When NbRuGe (space group P-6m2) is calculated with PBEsol (remark: without LO-TO splitting), the top optical phonon is 274 cm-1.
When Sr2FeNbO6 (strontium iron niobate) (space group P21/c) is calculated with PBEsol (remark: not the ground state; without LO-TO splitting), the top optical phonon is 776 cm-1.
We ran PBEsol on CoAl2TeO8 (space group Cmmm) (remark: without LO-TO splitting) and found that its top optical phonon is 806 cm-1.
We ran PET-OMat-S (machine-learned potential) on SrZnSb2 (space group I4/mmm) (remark: without LO-TO splitting) and found that its top optical phonon is 176 cm-1.
We ran PBEsol on La2ScInO6 (space group P21/c) (remark: without LO-TO splitting) and found that its top optical phonon is 628 cm-1.
When V4Ni2P3 (space group Amm2) is calculated with r2SCAN (remark: without LO-TO splitting), the top optical phonon is 452 cm-1.
When HfPdCuIn (space group F-43m) is calculated with PET-OMAD-S (machine-learned potential) (remark: without LO-TO splitting), the top optical phonon is 160 cm-1.
When ordered Hf0.8Zr0.2Co (space group P4/mmm) is calculated with MACE-MPA-0 (machine-learned potential) (remark: without LO-TO splitting), the top optical phonon is 174 cm-1.
When FePdNi (space group I4mm) is calculated with EAM (force field) (remark: without LO-TO splitting), the top optical phonon is 252 cm-1.
We ran EAM (force field) on PdAuCu3 (space group C2/c) (remark: without LO-TO splitting) and found that its top optical phonon is 221 cm-1.
We ran PET-OMat-S (machine-learned potential) on Mg8Bi (space group I4/mmm) (remark: without LO-TO splitting) and found that its top optical phonon is 230 cm-1.
When Sc3Te2S2 (space group C2/m) is calculated with PET-OMat-S (machine-learned potential) (remark: without LO-TO splitting), the top optical phonon is 285 cm-1.
When Sc2SbTe (space group P4/mmm) is calculated with PBEsol (remark: without LO-TO splitting), the top optical phonon is 223 cm-1.
When Rh2NiIn3 (space group P-3m1) is calculated with PBEsol (remark: without LO-TO splitting), the top optical phonon is 191 cm-1.
When MnCr2O8 (space group P-3) is calculated with rVV10 (remark: without LO-TO splitting), the top optical phonon is 1009 cm-1.
When Rb2Cd2OSe2 (space group C2/m) is calculated with MACE-MPA-0 (machine-learned potential) (remark: without LO-TO splitting), the top optical phonon is 502 cm-1.
When Sr2IrO3 (space group Immm) is calculated with SevenNet-0 (machine-learned potential) (remark: without LO-TO splitting), the top optical phonon is 541 cm-1.
We ran PET-OMAD-S (machine-learned potential) on Ga3Al2N2P3 (space group Cm) (remark: without LO-TO splitting) and found that its top optical phonon is 641 cm-1.
We ran rVV10 on In2Ga6Se7S (space group Cm) (remark: without LO-TO splitting) and found that its top optical phonon is 292 cm-1.
When PdNi4S8 (space group F-43m) is calculated with PET-OMat-S (machine-learned potential) (remark: without LO-TO splitting), the top optical phonon is 408 cm-1.
We ran MACE-MPA-0 (machine-learned potential) on BaIrPdO6 (space group P312) (remark: without LO-TO splitting) and found that its top optical phonon is 607 cm-1.
When Ti6Co5Cu (space group Immm) is calculated with PBEsol (remark: without LO-TO splitting), the top optical phonon is 321 cm-1.
We ran PET-OMat-S (machine-learned potential) on Sc4FeRh3 (space group I4/mmm) (remark: without LO-TO splitting) and found that its top optical phonon is 317 cm-1.
We ran EAM (force field) on CoCu2Al4 (space group Cm) (remark: without LO-TO splitting) and found that its top optical phonon is 308 cm-1.